Calculated properties

Q: What does HSE06@PBE give for a (1 0 0)-oriented Ga2AlN3 surface (Cmc2_1) (d_slab = 4.7 Å)?
A: The electron affinity is 3.67 eV.